According to DFT (r2SCAN), a Zn atom (bonded to 3 O; 2.72 Å from the defect) at interstitial H (charge +1; as a hydroxyl; nearest metals Ga at 2.3 Å, Zn at 2.5 Å, Zn at 2.7 Å, In at 2.8 Å and In at 3.5 Å) in InGaZnO4 (amorphous, quench rate = 270 K/ps) (remark: such values missed their lab check; a learned potential made the glass; includes a lasting rearrangement of the glass) has a ⁶⁷Zn quadrupole coupling constant (C_Q) of 48.8 MHz and an asymmetry parameter of the nuclear quadrupole interaction of 0.37.
According to DFT (r2SCAN), a Zn atom (bonded to 4 O; 3.78 Å from the defect) at interstitial H (charge -1; as a hydroxyl; nearest metals Zn at 2.5 Å, Zn at 2.6 Å, Zn at 2.7 Å, Zn at 3.0 Å and Zn at 3.0 Å) in a-Ga-Zn-O (cation ratio Ga:Zn = 1:5) (remark: such values missed their lab check; a learned potential made the glass; it may ionize in a larger cell; metals trap two of the electrons, and in HSE06 such forms are almost never as stable as charge +1) has a ⁶⁷Zn quadrupole coupling constant (C_Q) of -18.3 MHz and an asymmetry parameter of the nuclear quadrupole interaction of 0.55.
According to r²SCAN with semicore states, a Zn atom (bonded to 4 O at 1.91 to 2.10 Å) (the lower in coupling of 2 such) in amorphous 5:1:6 indium-gallium-zinc oxide (sample 3, generated by quenching, no defect introduced) (remark: such values missed their lab check; a learned potential made the glass) has a ⁶⁷Zn quadrupole coupling constant (C_Q) of -22.1 MHz.
According to HSE06 on r²SCAN geometries, a Zn atom (neighbours O at 1.90, 1.92, 1.99 and 2.13 Å; nearest metal Zn at 2.83 Å; 2.36 Å from the defect) at interstitial H (charge +1; as a hydroxyl; nearest metals Zn at 2.3 Å, Zn at 2.4 Å, Zn at 2.4 Å, Zn at 2.6 Å and Zn at 2.7 Å) in amorphous 1:1:4 indium-gallium-zinc oxide (remark: such values missed their lab check; a learned potential made the glass; includes a lasting rearrangement of the glass; the sign means little, as η is near 1) has a ⁶⁷Zn quadrupole coupling constant (C_Q) of 27.6 MHz and an asymmetry parameter of the nuclear quadrupole interaction of 0.97.
At the LAK on r²SCAN geometries level, a Zn atom (bonded to 4 O; 3.57 Å from the defect) at interstitial H (charge -1; as H on metal; nearest metals Zn at 1.7 Å, Zn at 1.7 Å, Zn at 2.6 Å, In at 3.0 Å and Zn at 3.1 Å) in a-In-Zn-O (cation ratio In:Zn = 1:3) (remark: such values missed their lab check; a learned potential made the glass; usually not the lowest form at this charge; includes a lasting rearrangement of the glass; the sign means little, as η is near 1) shows a ⁶⁷Zn quadrupole coupling constant (C_Q) of 13.5 MHz.
At the HSE06 on r²SCAN geometries level, a Zn atom (bonded to 4 O; 2.58 Å from the defect) at interstitial H (charge +1; as a hydroxyl; nearest metals Ga at 2.4 Å, Zn at 2.6 Å, Zn at 2.7 Å, Zn at 2.8 Å and Ga at 3.2 Å) in amorphous In-Ga-Zn oxide (In:Ga:Zn = 1:3:6) (remark: such values missed their lab check; a learned potential made the glass) shows a ⁶⁷Zn quadrupole coupling constant (C_Q) of 18.9 MHz.
According to LAK on r²SCAN geometries, a Zn atom (bonded to 3 O and 1 H; to 4 O without the defect; 1.71 Å from the defect) at an O vacancy holding one H (charge +1; as H on metal; the missing O was bonded to 1 In, 1 Ga and 2 Zn; nearest metals Zn at 1.8 Å, Zn at 2.1 Å, In at 2.5 Å, Ga at 2.9 Å and Zn at 3.4 Å) in amorphous 4:2:3 indium-gallium-zinc oxide (remark: such values missed their lab check; a learned potential made the glass) has a ⁶⁷Zn quadrupole coupling constant (C_Q) of 28.8 MHz.
According to HSE06 on r²SCAN geometries, a Zn atom (bonded to 4 O at 1.88 to 2.07 Å) in amorphous 2:1:1 indium-gallium-zinc oxide (sample 5, generated by quenching, no defect introduced) (remark: such values missed their lab check; a learned potential made the glass) has a ⁶⁷Zn quadrupole coupling constant (C_Q) of -26.5 MHz.